Relaxed structures from a DFT study of HNMe2 adsorbed on bare Ni(100)

They can include metastable forms and reference structures, such as a clean host or a free molecule. Learned potentials proposed many of the starting structures, and made any amorphous part.

A slab (C2H7NNi64, net moment 48.1 μB), relaxed in r2SCAN+rVV10 with the first 32 atoms held:
74
Lattice="9.8011 0 0 0 9.8011 0 0 0 26" pbc="T T F"
Ni 1.225 1.225 5
Ni 3.675 1.225 5
Ni 6.126 1.225 5
Ni 8.576 1.225 5
Ni 1.225 3.675 5
Ni 3.675 3.675 5
Ni 6.126 3.675 5
Ni 8.576 3.675 5
Ni 1.225 6.126 5
Ni 3.675 6.126 5
Ni 6.126 6.126 5
Ni 8.576 6.126 5
Ni 1.225 8.576 5
Ni 3.675 8.576 5
Ni 6.126 8.576 5
Ni 8.576 8.576 5
Ni 0 0 6.733
Ni 2.45 0 6.733
Ni 4.901 0 6.733
Ni 7.351 0 6.733
Ni 0 2.45 6.733
Ni 2.45 2.45 6.733
Ni 4.901 2.45 6.733
Ni 7.351 2.45 6.733
Ni 0 4.901 6.733
Ni 2.45 4.901 6.733
Ni 4.901 4.901 6.733
Ni 7.351 4.901 6.733
Ni 0 7.351 6.733
Ni 2.45 7.351 6.733
Ni 4.901 7.351 6.733
Ni 7.351 7.351 6.733
Ni 1.222 1.222 8.489
Ni 3.672 1.227 8.491
Ni 6.13 1.228 8.49
Ni 8.579 1.222 8.489
Ni 1.227 3.672 8.491
Ni 3.689 3.69 8.521
Ni 6.113 3.688 8.518
Ni 8.576 3.671 8.489
Ni 1.227 6.129 8.491
Ni 3.689 6.112 8.522
Ni 6.113 6.113 8.518
Ni 8.576 6.131 8.489
Ni 1.222 8.579 8.489
Ni 3.672 8.573 8.491
Ni 6.13 8.574 8.49
Ni 8.579 8.58 8.489
Ni 7.378 4.901 10.144
Ni 0 0 10.166
Ni 2.452 0 10.163
Ni 4.901 0 10.16
Ni 7.35 0 10.165
Ni 2.444 2.448 10.152
Ni 4.904 2.421 10.151
Ni 0 2.451 10.163
Ni 7.356 2.45 10.157
Ni 0 4.901 10.164
Ni 2.425 4.901 10.156
Ni 0 7.351 10.163
Ni 2.445 7.353 10.153
Ni 4.904 7.38 10.152
Ni 7.356 7.351 10.156
Ni 4.892 4.9 10.371
N 5.049 4.893 12.382
H 6.062 4.857 12.492
H 4.928 2.801 12.602
H 5.075 6.99 12.598
H 3.408 3.674 12.865
H 3.498 6.224 12.868
C 4.485 3.7 13.04
C 4.571 6.124 13.039
H 4.682 3.717 14.118
H 4.77 6.096 14.116

A slab (C2H7NNi64, net moment 48.1 μB), relaxed in r2SCAN+rVV10 with the first 32 atoms held:
74
Lattice="9.8011 0 0 0 9.8011 0 0 0 26" pbc="T T F"
Ni 1.225 1.225 5
Ni 3.675 1.225 5
Ni 6.126 1.225 5
Ni 8.576 1.225 5
Ni 1.225 3.675 5
Ni 3.675 3.675 5
Ni 6.126 3.675 5
Ni 8.576 3.675 5
Ni 1.225 6.126 5
Ni 3.675 6.126 5
Ni 6.126 6.126 5
Ni 8.576 6.126 5
Ni 1.225 8.576 5
Ni 3.675 8.576 5
Ni 6.126 8.576 5
Ni 8.576 8.576 5
Ni 0 0 6.733
Ni 2.45 0 6.733
Ni 4.901 0 6.733
Ni 7.351 0 6.733
Ni 0 2.45 6.733
Ni 2.45 2.45 6.733
Ni 4.901 2.45 6.733
Ni 7.351 2.45 6.733
Ni 0 4.901 6.733
Ni 2.45 4.901 6.733
Ni 4.901 4.901 6.733
Ni 7.351 4.901 6.733
Ni 0 7.351 6.733
Ni 2.45 7.351 6.733
Ni 4.901 7.351 6.733
Ni 7.351 7.351 6.733
Ni 1.222 1.222 8.489
Ni 3.672 1.226 8.49
Ni 6.129 1.226 8.49
Ni 8.579 1.221 8.489
Ni 1.227 3.672 8.491
Ni 3.689 3.689 8.521
Ni 6.111 3.688 8.521
Ni 8.573 3.672 8.491
Ni 1.227 6.13 8.49
Ni 3.688 6.113 8.518
Ni 6.113 6.113 8.518
Ni 8.573 6.13 8.49
Ni 1.222 8.579 8.49
Ni 3.671 8.575 8.489
Ni 6.131 8.575 8.49
Ni 8.579 8.579 8.49
Ni 4.901 7.376 10.145
Ni 0 0.001 10.166
Ni 2.451 0 10.163
Ni 4.901 -0.001 10.164
Ni 7.351 0 10.164
Ni 2.448 2.444 10.152
Ni 4.9 2.423 10.155
Ni 7.353 2.444 10.153
Ni 0 2.452 10.163
Ni 2.419 4.904 10.151
Ni 7.378 4.904 10.151
Ni 9.799 4.901 10.16
Ni 0 7.349 10.165
Ni 2.45 7.356 10.156
Ni 7.351 7.355 10.157
Ni 4.9 4.891 10.371
N 4.886 5.03 12.383
H 4.926 6.042 12.501
H 6.976 4.899 12.623
H 2.788 5.062 12.579
H 3.547 3.481 12.849
H 6.095 3.38 12.861
C 6.071 4.455 13.047
C 3.648 4.553 13.026
H 6.043 4.64 14.127
H 3.665 4.747 14.104

A slab (C2H7NNi64, net moment 48.1 μB), relaxed in r2SCAN+rVV10 with the first 32 atoms held:
74
Lattice="9.8011 0 0 0 9.8011 0 0 0 26" pbc="T T F"
Ni 1.225 1.225 5
Ni 3.675 1.225 5
Ni 6.126 1.225 5
Ni 8.576 1.225 5
Ni 1.225 3.675 5
Ni 3.675 3.675 5
Ni 6.126 3.675 5
Ni 8.576 3.675 5
Ni 1.225 6.126 5
Ni 3.675 6.126 5
Ni 6.126 6.126 5
Ni 8.576 6.126 5
Ni 1.225 8.576 5
Ni 3.675 8.576 5
Ni 6.126 8.576 5
Ni 8.576 8.576 5
Ni 0 0 6.733
Ni 2.45 0 6.733
Ni 4.901 0 6.733
Ni 7.351 0 6.733
Ni 0 2.45 6.733
Ni 2.45 2.45 6.733
Ni 4.901 2.45 6.733
Ni 7.351 2.45 6.733
Ni 0 4.901 6.733
Ni 2.45 4.901 6.733
Ni 4.901 4.901 6.733
Ni 7.351 4.901 6.733
Ni 0 7.351 6.733
Ni 2.45 7.351 6.733
Ni 4.901 7.351 6.733
Ni 7.351 7.351 6.733
Ni 1.223 1.223 8.491
Ni 3.67 1.226 8.49
Ni 6.13 1.227 8.489
Ni 8.581 1.221 8.49
Ni 1.226 3.67 8.49
Ni 3.689 3.689 8.518
Ni 6.112 3.691 8.52
Ni 8.574 3.673 8.491
Ni 1.227 6.13 8.488
Ni 3.691 6.112 8.521
Ni 6.112 6.112 8.523
Ni 8.575 6.13 8.49
Ni 1.221 8.581 8.49
Ni 3.673 8.575 8.492
Ni 6.13 8.575 8.491
Ni 8.579 8.579 8.491
Ni 4.899 2.426 10.148
Ni 7.353 2.445 10.15
Ni 2.425 4.9 10.148
Ni 2.444 7.353 10.149
Ni 0.001 0.001 10.167
Ni 2.452 0 10.164
Ni 4.901 0.005 10.162
Ni 7.35 0.001 10.164
Ni 0 2.452 10.164
Ni 2.45 2.451 10.159
Ni 0.004 4.901 10.162
Ni 7.382 4.905 10.154
Ni 0.001 7.35 10.164
Ni 4.906 7.382 10.154
Ni 7.355 7.355 10.158
Ni 4.898 4.899 10.38
N 4.849 4.854 12.403
H 6.378 3.423 12.641
H 4.142 4.138 12.565
H 3.398 6.366 12.639
H 6.897 5.112 12.793
H 5.081 6.906 12.786
C 6.103 4.402 13.037
C 4.381 6.103 13.033
H 5.993 4.346 14.126
H 4.329 5.996 14.123

A slab (C2H7NNi64, net moment 48.2 μB), relaxed in r2SCAN+rVV10 with the first 32 atoms held:
74
Lattice="9.8011 0 0 0 9.8011 0 0 0 26" pbc="T T F"
Ni 1.225 1.225 5
Ni 3.675 1.225 5
Ni 6.126 1.225 5
Ni 8.576 1.225 5
Ni 1.225 3.675 5
Ni 3.675 3.675 5
Ni 6.126 3.675 5
Ni 8.576 3.675 5
Ni 1.225 6.126 5
Ni 3.675 6.126 5
Ni 6.126 6.126 5
Ni 8.576 6.126 5
Ni 1.225 8.576 5
Ni 3.675 8.576 5
Ni 6.126 8.576 5
Ni 8.576 8.576 5
Ni 0 0 6.733
Ni 2.45 0 6.733
Ni 4.901 0 6.733
Ni 7.351 0 6.733
Ni 0 2.45 6.733
Ni 2.45 2.45 6.733
Ni 4.901 2.45 6.733
Ni 7.351 2.45 6.733
Ni 0 4.901 6.733
Ni 2.45 4.901 6.733
Ni 4.901 4.901 6.733
Ni 7.351 4.901 6.733
Ni 0 7.351 6.733
Ni 2.45 7.351 6.733
Ni 4.901 7.351 6.733
Ni 7.351 7.351 6.733
Ni 1.228 1.22 8.487
Ni 3.679 1.226 8.497
Ni 6.121 1.228 8.5
Ni 8.575 1.232 8.5
Ni 1.226 3.675 8.496
Ni 3.679 3.67 8.499
Ni 6.133 3.675 8.523
Ni 8.574 3.681 8.514
Ni 1.222 6.131 8.485
Ni 3.671 6.133 8.48
Ni 6.135 6.116 8.503
Ni 8.57 6.114 8.508
Ni 1.226 8.577 8.491
Ni 3.671 8.58 8.488
Ni 6.123 8.577 8.492
Ni 8.581 8.576 8.491
Ni 4.873 4.923 10.139
Ni 2.45 0 10.165
Ni 0.011 2.446 10.162
Ni 2.441 2.449 10.163
Ni 4.886 2.445 10.194
Ni 7.366 2.421 10.173
Ni 0.02 4.907 10.161
Ni 2.451 4.905 10.163
Ni 0 7.352 10.163
Ni 2.45 7.35 10.164
Ni 4.898 7.351 10.16
Ni 7.349 7.371 10.157
Ni 0.002 9.8 10.165
Ni 4.898 9.792 10.163
Ni 7.351 9.793 10.164
Ni 7.354 4.932 10.256
H 7.328 4.146 11.898
H 5.457 2.585 12.17
H 5.021 5.053 12.646
H 7.243 5.739 12.814
C 7.009 4.678 12.882
C 5.232 3.08 13.163
N 5.64 4.455 13.191
H 4.163 2.989 13.344
H 7.667 4.2 13.612
H 5.782 2.503 13.91

A slab (C2H7NNi64, net moment 40.6 μB), relaxed in rev-vdW-DF2 with the first 32 atoms held:
74
Lattice="9.8913 0 0 0 9.8913 0 0 0 26.2392" pbc="T T F"
Ni 1.236 1.236 5.046
Ni 3.709 1.236 5.046
Ni 6.182 1.236 5.046
Ni 8.655 1.236 5.046
Ni 1.236 3.709 5.046
Ni 3.709 3.709 5.046
Ni 6.182 3.709 5.046
Ni 8.655 3.709 5.046
Ni 1.236 6.182 5.046
Ni 3.709 6.182 5.046
Ni 6.182 6.182 5.046
Ni 8.655 6.182 5.046
Ni 1.236 8.655 5.046
Ni 3.709 8.655 5.046
Ni 6.182 8.655 5.046
Ni 8.655 8.655 5.046
Ni 0 0 6.795
Ni 2.473 0 6.795
Ni 4.946 0 6.795
Ni 7.419 0 6.795
Ni 0 2.473 6.795
Ni 2.473 2.473 6.795
Ni 4.946 2.473 6.795
Ni 7.419 2.473 6.795
Ni 0 4.946 6.795
Ni 2.473 4.946 6.795
Ni 4.946 4.946 6.795
Ni 7.419 4.946 6.795
Ni 0 7.419 6.795
Ni 2.473 7.419 6.795
Ni 4.946 7.419 6.795
Ni 7.419 7.419 6.795
Ni 1.234 1.234 8.565
Ni 3.705 1.239 8.558
Ni 6.187 1.239 8.558
Ni 8.657 1.234 8.566
Ni 1.238 3.707 8.559
Ni 3.723 3.725 8.585
Ni 6.168 3.723 8.582
Ni 8.654 3.705 8.558
Ni 1.238 6.185 8.559
Ni 3.723 6.166 8.585
Ni 6.168 6.168 8.582
Ni 8.654 6.187 8.558
Ni 1.234 8.657 8.564
Ni 3.705 8.652 8.558
Ni 6.187 8.653 8.558
Ni 8.657 8.657 8.565
Ni 4.946 0 10.25
Ni 4.95 2.445 10.239
Ni 2.446 4.946 10.248
Ni 7.441 4.946 10.236
Ni 4.95 7.447 10.24
Ni 0.001 0 10.262
Ni 2.477 0 10.258
Ni 7.415 0 10.26
Ni 0 2.476 10.259
Ni 2.469 2.472 10.25
Ni 7.421 2.474 10.255
Ni 9.889 4.946 10.254
Ni 0 7.416 10.259
Ni 2.469 7.419 10.25
Ni 7.421 7.417 10.255
Ni 4.93 4.946 10.453
N 5.093 4.947 12.479
H 6.119 4.939 12.563
H 5.036 2.841 12.702
H 5.071 7.054 12.699
H 3.486 3.678 12.997
H 3.507 6.243 12.996
C 4.573 3.735 13.15
C 4.593 6.168 13.148
H 4.793 3.76 14.232
H 4.814 6.141 14.23

A slab (C2H7NNi64, net moment 40.3 μB), relaxed in vdW-DF2 with the first 32 atoms held:
74
Lattice="10.2343 0 0 0 10.2343 0 0 0 27.1492" pbc="T T F"
Ni 1.279 1.279 5.221
Ni 3.837 1.279 5.221
Ni 6.397 1.279 5.221
Ni 8.955 1.279 5.221
Ni 1.279 3.837 5.221
Ni 3.837 3.837 5.221
Ni 6.397 3.837 5.221
Ni 8.955 3.837 5.221
Ni 1.279 6.397 5.221
Ni 3.837 6.397 5.221
Ni 6.397 6.397 5.221
Ni 8.955 6.397 5.221
Ni 1.279 8.955 5.221
Ni 3.837 8.955 5.221
Ni 6.397 8.955 5.221
Ni 8.955 8.955 5.221
Ni 0 0 7.031
Ni 2.558 0 7.031
Ni 5.118 0 7.031
Ni 7.676 0 7.031
Ni 0 2.558 7.031
Ni 2.558 2.558 7.031
Ni 5.118 2.558 7.031
Ni 7.676 2.558 7.031
Ni 0 5.118 7.031
Ni 2.558 5.118 7.031
Ni 5.118 5.118 7.031
Ni 7.676 5.118 7.031
Ni 0 7.676 7.031
Ni 2.558 7.676 7.031
Ni 5.118 7.676 7.031
Ni 7.676 7.676 7.031
Ni 1.277 1.277 8.863
Ni 3.833 1.282 8.853
Ni 6.403 1.281 8.852
Ni 8.958 1.277 8.863
Ni 1.282 3.834 8.856
Ni 8.953 3.833 8.854
Ni 3.857 3.86 8.891
Ni 6.378 3.857 8.888
Ni 1.282 6.4 8.856
Ni 3.857 6.375 8.891
Ni 6.378 6.377 8.888
Ni 8.953 6.401 8.855
Ni 1.276 8.957 8.862
Ni 3.833 8.952 8.852
Ni 6.403 8.953 8.853
Ni 8.958 8.957 8.863
Ni 0.001 0 10.613
Ni 2.564 0 10.607
Ni 5.117 -0.001 10.597
Ni 7.671 0 10.608
Ni 5.121 2.524 10.58
Ni 0 2.562 10.608
Ni 2.556 2.558 10.6
Ni 7.679 2.559 10.602
Ni 2.526 5.117 10.599
Ni 7.704 5.117 10.588
Ni 10.232 5.117 10.603
Ni 0 7.672 10.608
Ni 2.555 7.677 10.598
Ni 5.121 7.709 10.581
Ni 7.678 7.675 10.603
Ni 5.093 5.115 10.874
N 5.275 5.127 12.99
H 6.291 5.196 13.074
H 5.369 3.018 13.231
H 5.092 7.232 13.232
H 3.777 3.733 13.547
H 3.606 6.315 13.538
C 4.851 3.865 13.68
C 4.686 6.323 13.678
H 4.917 6.306 14.749
H 5.082 3.912 14.75
